Task: estimate the DFT (PBE) result for cubic MgSnAl4O8 [F-43m].
Answer: calculated direct band gap 2.174 eV

Task: estimate the revPBE result for zinc-blende SiGe (remark: doubtful: it includes the strain energy of another functional's geometry).
Answer: energy relative to the P3m1 phase -4.80 meV per atom

Task: estimate the MACE-MPA-0 (machine-learned potential) result for tetragonal Cd2SSe [P-4m2].
Answer: bulk elastic modulus 44 GPa

Q: What does GFN1-xTB (tight binding) give for rhombohedral B6N5Sb [R32] (remark: without LO-TO splitting)?
A: The highest-frequency Γ mode without LO–TO splitting is 1384 1/cm.

Q: What does BLYP give for monoclinic RuPdGeSi [P2_1] (remark: doubtful: this method may have relaxed the cell to another structure than the given one)?
A: The heat of formation is -0.19 eV per atom.

Task: estimate the DFT (PBEsol) result for trigonal CdZn3S3Se [P3m1].
Answer: single-crystal elastic constant C13 44.17 GPa, single-crystal elastic constant C33 132.2 GPa, single-crystal elastic constant C44 22.31 GPa, Voigt-Reuss-Hill Poisson ratio ν_VRH 0.329, longitudinal wave velocity of the polycrystalline aggregate 4.722 km/s and shear sound speed (polycrystalline) 2.383 km/s

Q: What does SevenNet-l3i5 (machine-learned potential) give for trigonal CdZn5SeTe5 [P3m1]?
A: The Hill-averaged shear modulus G_H is 17.03 GPa, the polycrystalline Young's modulus (Hill) is 45.06 GPa, the single-crystal elastic constant C11 is 64.60 GPa, the single-crystal elastic constant C12 is 34.13 GPa, the single-crystal elastic constant C13 is 25.60 GPa and the single-crystal elastic constant C33 is 82.99 GPa.

Q: What does HSE03 give for triclinic YGaAl6O12 [P1]?
A: The calculated direct band gap is 5.471 eV.

Q: What does DFT (PBEsol) give for rhombohedral Sc2In2AlN5 [R3m] (under biaxial strain of +0.8% in the (0001) plane)?
A: The V/N is 11.3 Å³ per atom.

Task: estimate the DFT (PBE) result for tetragonal Pb2RuNbO6 [P4/mmm] (under biaxial strain of +2% in the (001) plane).
Answer: N(E) within ~0.2 eV of E_F 0.306 states/eV per atom, degree of spin polarisation around E_F -56.22 %, largest single-site spin moment (m_max) 0.858 Bohr magnetons, energy relative to the unstrained structure 10.52 meV per atom and mean in-plane stress (negative in compression) 6.388 GPa

Q: What does DFT (PBEsol) give for BaTi2Sb2S [P4/mmm]?
A: The calculated energy band gap is 0.00 eV.

Q: What does DFT (PBE) give for a 2D slab of HfZrTi2Se8 (remark: doubtful)?
A: The work function φ is 5.24 eV.

Task: estimate the PW91 result for tetragonal ZrNbN2 [P4/mmm] (+3.6% equibiaxial strain in (001), other strain components zero).
Answer: N(E) within ~0.2 eV of E_F 0.508 states/eV per atom, energy relative to the unstrained structure 55.47 meV per atom and mean in-plane stress (negative in compression) 19.82 GPa

Q: What does PET-OMAD-S (machine-learned potential) give for orthorhombic Au2CuSn3 [Cmc2_1] (under biaxial strain of -1% in the (001) plane)?
A: The energy relative to the unstrained structure is 1.781 meV per atom and the mean in-plane stress (negative in compression) is -1.363 GPa.

Task: estimate the DFT (PBE) result for SnCSi6 [R3m].
Answer: heat of formation 0.28 eV per atom

Q: What does rev-vdW-DF2 give for cubic zirconium tetraiodide [P-43m] (under biaxial strain of -2% in the (001) plane) (remark: doubtful)?
A: The reciprocal of the direction-averaged inverse hole effective mass is 1.102 m0.

Task: estimate the DFT (PBEsol) result for tetragonal Ga3AsSb2 [I-4m2] ([001] axis strained uniaxially by -2.4%).
Answer: V/N 26.3 Å³ per atom

Task: estimate the PBE+D3(BJ)+U result for trigonal Zn6S2Se3Te [P3m1] (+3% shear deformation between [0001] and [1-100]).
Answer: average electron effective mass 0.14 m0

Task: estimate the PBE0@PBE result for SiGe3N4O2 [P1] (-1.6% uniaxial strain along [010]).
Answer: calculated energy band gap 5.39 eV

Q: What does PET-MAD-S 1.6 (machine-learned potential) give for hexagonal CaAgAs [P-62m] (under biaxial strain of -0.8% in the (0001) plane)?
A: The wavenumber of the lowest-lying optical phonon at the Brillouin zone centre (negative if imaginary) is 76.29 1/cm.

Q: What does PET-OMAD-S (machine-learned potential) give for trigonal CdZnSSe [P3m1]?
A: The V/N is 23.5 Å³ per atom.

Task: estimate the PBE+D3(BJ) result for monoclinic Hg3S2Se [C2] (remark: doubtful).
Answer: bulk elastic modulus 23 GPa

Q: What does PET-MAD-S 1.6 (machine-learned potential) give for tetragonal NbNi9Al2 [P4/mmm] ([100] axis strained uniaxially by -0.75%)?
A: The V/N is 11.3 Å³ per atom.

Task: estimate the PET-OMAD-S (machine-learned potential) result for rhombohedral La2NiZnS6 [R-3].
Answer: wavenumber of the lowest-lying optical phonon at the Brillouin zone centre (negative if imaginary) 53.78 1/cm